Calculated properties

La₂Rh₃AlSi₄ (P-4m2) was studied in r2SCAN, where its hyperbolic window width equals 0.00 eV and its interband ε_2 averaged over 800–2500 nm equals 33.

Within r2SCAN, BaMgAl (Pnma) is found to have a hyperbolic window width of 0.00 eV and an interband ε_2 averaged over 800–2500 nm of 24.